Calculated properties

We ran RPBE at r2SCAN's lattice on a vacancy of N next to interstitial H in wurtzite AlN (P63mc) (charge -1, C1 but nearly Cs symmetry) and found that its interatomic distance d_H–Al from the defect H, averaged over 2 adjacent Al atoms is 1.641 Å.